DFT results

## lanthanum yttrium copper oxide (LaY₂Cu₃O₆) (C2/m, No. 12)
DFT (r2SCAN) results
energy relative to the composition-weighted average of YCuO₂ and LaCuO₂ in their R3̄m forms: 8.990 meV per atom